Simulation summary

As-doped ScSi(010)/Si(001) interface (As on Si site), at a coverage of 1.69 × 10¹⁴ atoms cm⁻² | HSE06 (remark: a lone dopant may differ; an idealized interface; the same calculation in r2SCAN failed its lab check) | impurity energy in bulk ScSi relative to bulk silicon -1.18 eV